Calculated properties

- Nb2In5, (100) film, about 10 Å thick, with Al for the outermost In: HSEsol vacuum work function 3.99 eV
- CaInN in P4/nmm, (110) surface, 10.2 Å film: HSE06 vacuum work function 3.52 eV
- Hf4NiGe(100) surface in I422, tetragonal, thickness t = 12.9 Å: PBEsol vacuum work function 3.25 eV
- VMo4(100) surface in C2/m, monoclinic, thickness t = 18.9 Å: r2SCAN vacuum work function 4.10 eV